Simulation summary

Calculations on the Ir_Al defect in AlCu in #166 (1 in 16) with GGA-PBE yield an average DOS within approximately ±0.4 eV of the Fermi level of 0.333 states/eV per atom.
Calculations on MnSi2 in #140 with GGA-PBE yield an average DOS within approximately ±0.4 eV of the Fermi level of 0.660 states/eV per atom.